1. SiC (space group F-43m), intrinsic stacking fault on (111), under 2% tensile biaxial strain in the plane, repeated every 50 Å: HSE06 on r2SCAN geometries (remark: not checked against measurements) calculated reference band gap, defect-free bulk 2.111 eV